| Compound | Symmetry | Method | Result |
|---|---|---|---|
| BiMn6O12P | F-43m, No. 216 | r2SCAN+U | unscreened plasma energy of free electrons 1.41 eV; sunlight absorbed by an opaque piece 82 %; daylight through a 10 nm film 77 %; mean interband ε2 from 800 to 2500 nm 2.5 |
| Rh6Ce2P | Fm-3m, No. 225 | r²SCAN | unscreened plasma energy of free electrons 2.95 eV; lowest plasmon 12.02 eV; sunlight absorbed by an opaque piece 45 %; daylight through a 10 nm film 15 %; mean interband ε2 from 800 to 2500 nm 36 |